Computed values

formula	symmetry	case	theory	remark	result
bare (110)-oriented In₀.₅Ga₀.₅As substrate	-	etch step *AsH + HBr(g) → Br (on 1 In) + *AsH-H (HBr splitting its H-Br bond; once the site has reacted with 1 HBr), simulation box with 1.46 nm² in-plane area	RPBE//r2SCAN+rVV10	not checked against measurements; a barrierless path may exist; a lower path may exist; the alloy is an ordered stand-in	ΔE‡ relative to the adsorbed reactants 0.78 eV; transition state energy E_TS referenced to the free reactants 0.64 eV; activation energy of the reverse reaction 0.57 eV
the reaction CHCHCCC* → C2H2* + CCC* on Co/Si-terminated CoSi2(110)	-	-	RPBE//rev-vdW-DF2	a much lower path may exist	activation barrier relative to the adsorbed reactant 2.01 eV
Ta₂N	P3̄1m, no. 162	dissolved Cr, element-rich limits at μ_i = μ_i(pure element) or where a vacancy formation energy reaches zero, other compounds neglected	RPBE on r2SCAN geometries	not checked against measurements	Q_int (equilibrium, Ta-rich, from the most stable site) 5.65 eV; Q_int (equilibrium, N-rich, from the most stable site) 6.83 eV
glassy Ga₂O₃	-	Ga atom (bonded to 4 O; 3.32 Å from the defect) at an O vacancy (charge +2; the missing O was bonded to 3 Ga; nearest metals Ga at 1.7 Å, Ga at 2.0 Å, Ga at 2.8 Å, Ga at 3.3 Å and Ga at 3.3 Å)	HSE06 on r2SCAN geometries	such values missed their lab check; a learned potential made the glass; includes a lasting rearrangement of the glass	⁷¹Ga NMR quadrupolar coupling parameter C_Q 11.7 MHz
Si–N bond scission in SiF₃-N(CH₃)SiH₃, a molecular model of SiCN, via acidic hydrolysis with H₃O⁺ in water	-	with 3 extra explicit water molecules and 1 M etchant, via an associative route	LC-ωPBE-D3(BJ)/SMD//B3LYP-D4	this method missed its lab check	ΔG_RC relative to isolated reactants (T = 25 °C) 34.4 kJ/mol; free-energy difference at 25 °C (first intermediate, an adduct, minus separated reactants) 56.7 kJ/mol; ΔG of TS2 vs. separated reactants (H transfer, 25 °C) 59.6 kJ/mol; Gibbs energy ΔG of the 2nd intermediate (addition complex) relative to the infinitely separated reactants at 25 °C 17.7 kJ/mol; G_rel of the 3rd intermediate (adduct, T = 25 °C, zero at isolated reactants) -3.5 kJ/mol; Gibbs energy ΔG of the post-reactive complex relative to the reactants at infinite separation (25 °C) -42.4 kJ/mol
2H-AlN	-	Ga(Al)-Y(Al), charge +1, spin 1/2, about C1 symmetry, nucleus: Al with 4 N at 1.85 to 1.95 Å, 1.95 Å from the atom with the most spin	PBEsol on HSE06 geometries	the isotropic part lacks core polarization	²⁷Al isotropic hyperfine coupling constant -13.4 MHz; ²⁷Al anisotropic hyperfine constant b (A∥ = a + 2b) 0.57 MHz
gas-phase ion-pair formation e⁻ + SeMe(tBu) → SeMe⁻ + tBu⁺ + e⁻	-	-	PBE0-D3(BJ)//ωB97X-D3(BJ)	not checked against measurements	thermodynamic threshold energy at 0 K 7.46 eV
rutile SnO₂	-	Ga(Sn)-Zn(Sn), charge -2, spin 1/2, about Cs symmetry, nucleus: Sn with 6 O at 2.05 to 2.09 Å, 3.63 Å from the atom with the most spin	HSE06	-	∫(ρ↑ − ρ↓) dV over the atom's Voronoi cell 0.000 electrons